Computed values

* β-cristobalite SiO2 [I-42d], under biaxial strain of +4.5% in the (100) plane, other dimensions fixed: DFT-HSE06 calculated VBM–CBM gap 7.0 eV; vs expt.: unstrained SiO2 (hexagonal, P3121): band gap 8.9 eV (direct)